First-principles data

At the HSE06 level, V_Si near the interface of SiO2 on polar 4H-SiC surfaces (interface model 3) (z = 3.2 Å on the 4H-SiC side of interface 1 (Si-face (0001) 4H-SiC against SiO2), bonded to 4 C atoms) (remark: one site in one model; the defect moves or rebonds away from this site) shows a net spin polarization N↑ − N↓ in charge state +2 of 0.00 Bohr magnetons and a d_min(C–C) across the vacancy, q = +2 of 1.50 Å.